Calculated properties

When a neutral cadmium-site vacancy (VCd) (site 1 of 2) in CdZnS₂ (Pmm2, No. 25) (periodic cell with 24 atoms) is calculated with DFT-PBEsol, the calculated width of the largest electronic gap close to E_F is 1.427 eV and the calculated highest occupied to lowest unoccupied eigenvalue gap is 0.000 eV.